Calculated properties

* LaYZn2As2O2 in P4mm: DFT (r2SCAN) strongest IR peak position 325 cm-1, IR intensity of the most intense mode 2951 km/mol, sum of IR intensities 6482 km/mol, maximum polar LO phonon wavenumber 544 cm-1
* orthorhombic Zr2Se3S in Pmn21: r2SCAN+rVV10 and r2SCAN strongest IR peak position 121 cm-1, IR intensity of the most intense mode 1515 km/mol, sum of IR intensities 3956 km/mol, maximum polar LO phonon wavenumber 311 cm-1
* hexagonal LuTa7O19 in P-6c2: DFT (r2SCAN) strongest IR peak position 269 cm-1, IR intensity of the most intense mode 6207 km/mol, sum of IR intensities 45178 km/mol, maximum polar LO phonon wavenumber 991 cm-1
* triclinic TaTeO5 in P1: DFT (r2SCAN) strongest IR peak position 734 cm-1, IR intensity of the most intense mode 1084 km/mol, sum of IR intensities 10735 km/mol, maximum polar LO phonon wavenumber 948 cm-1
* VO2 in P4/ncc: r2SCAN+U and PBEsol+U strongest IR peak position 516 cm-1, IR intensity of the most intense mode 1200 km/mol, sum of IR intensities 3415 km/mol, maximum polar LO phonon wavenumber 919 cm-1
* chalcopyrite CuInS2: DFT (r2SCAN) strongest IR peak position 240 cm-1, IR intensity of the most intense mode 296 km/mol, sum of IR intensities 987 km/mol, maximum polar LO phonon wavenumber 339 cm-1
* tetragonal Ti2Ni2GaSb in I-42d: DFT (r2SCAN) strongest IR peak position 260 cm-1, IR intensity of the most intense mode 1067 km/mol, sum of IR intensities 2726 km/mol, maximum polar LO phonon wavenumber 314 cm-1
* triclinic C4H7N8NaO3 in P-1: r2SCAN+rVV10 and r2SCAN strongest IR peak position 2909 cm-1, IR intensity of the most intense mode 3108 km/mol, sum of IR intensities 16102 km/mol, maximum polar LO phonon wavenumber 3771 cm-1
* γ-MnO2 in C2/m: r2SCAN+U and HSE06 strongest IR peak position 512 cm-1, IR intensity of the most intense mode 1047 km/mol, sum of IR intensities 3954 km/mol, maximum polar LO phonon wavenumber 824 cm-1
* Sr3MnTi2O9 in P-3m1: r2SCAN+U and HSE06 strongest IR peak position 214 cm-1, IR intensity of the most intense mode 10201 km/mol, sum of IR intensities 29401 km/mol, maximum polar LO phonon wavenumber 836 cm-1
* CaVSeO6 in P-31c: r2SCAN and HSE06 strongest IR peak position 333 cm-1, IR intensity of the most intense mode 1892 km/mol, sum of IR intensities 7035 km/mol, maximum polar LO phonon wavenumber 763 cm-1
* monoclinic Ba3B6O11(OH)2 in Pc: DFT (r2SCAN) strongest IR peak position 1020 cm-1, IR intensity of the most intense mode 2436 km/mol, sum of IR intensities 21406 km/mol, maximum polar LO phonon wavenumber 3437 cm-1
* monoclinic ZnGa2TeO6 in C2/c: DFT (r2SCAN) strongest IR peak position 354 cm-1, IR intensity of the most intense mode 1783 km/mol, sum of IR intensities 7590 km/mol, maximum polar LO phonon wavenumber 787 cm-1
* orthorhombic NbO(PO4) in Pna21: DFT (r2SCAN) strongest IR peak position 970 cm-1, IR intensity of the most intense mode 2477 km/mol, sum of IR intensities 15479 km/mol, maximum polar LO phonon wavenumber 1234 cm-1
* trigonal Ba3CaGe2O6 in P-3m1: DFT (r2SCAN) strongest IR peak position 566 cm-1, IR intensity of the most intense mode 2894 km/mol, sum of IR intensities 7846 km/mol, maximum polar LO phonon wavenumber 708 cm-1
* orthorhombic Rb2LiVS4 in Fddd: r2SCAN+rVV10 and r2SCAN strongest IR peak position 437 cm-1, IR intensity of the most intense mode 940 km/mol, sum of IR intensities 1756 km/mol, maximum polar LO phonon wavenumber 524 cm-1
* monoclinic Sr2Ca3P4 in P21/c: DFT (r2SCAN) strongest IR peak position 243 cm-1, IR intensity of the most intense mode 818 km/mol, sum of IR intensities 4499 km/mol, maximum polar LO phonon wavenumber 315 cm-1
* SrThBr6 in Pmma: r2SCAN+rVV10 and r2SCAN strongest IR peak position 115 cm-1, IR intensity of the most intense mode 280 km/mol, sum of IR intensities 1020 km/mol, maximum polar LO phonon wavenumber 188 cm-1
* monoclinic Gd2Si2O7 in P21/c: r2SCAN and HSE06 strongest IR peak position 871 cm-1, IR intensity of the most intense mode 777 km/mol, sum of IR intensities 8401 km/mol, maximum polar LO phonon wavenumber 1061 cm-1
* Ca2Al2O5 in Fmmm: DFT (r2SCAN) strongest IR peak position 474 cm-1, IR intensity of the most intense mode 1042 km/mol, sum of IR intensities 6400 km/mol, maximum polar LO phonon wavenumber 905 cm-1
* Li5ReO6 in C2/m: DFT (r2SCAN) strongest IR peak position 292 cm-1, IR intensity of the most intense mode 1693 km/mol, sum of IR intensities 9890 km/mol, maximum polar LO phonon wavenumber 803 cm-1
* tetragonal HfSnO4 in I-4m2: DFT (r2SCAN) strongest IR peak position 539 cm-1, IR intensity of the most intense mode 3098 km/mol, sum of IR intensities 5442 km/mol, maximum polar LO phonon wavenumber 763 cm-1
* orthorhombic CsTeF5 in Pnma: DFT (r2SCAN) strongest IR peak position 421 cm-1, IR intensity of the most intense mode 542 km/mol, sum of IR intensities 1555 km/mol, maximum polar LO phonon wavenumber 619 cm-1
* LaCrSbO6 in Cc: r2SCAN+U and HSE06 strongest IR peak position 409 cm-1, IR intensity of the most intense mode 1170 km/mol, sum of IR intensities 8443 km/mol, maximum polar LO phonon wavenumber 743 cm-1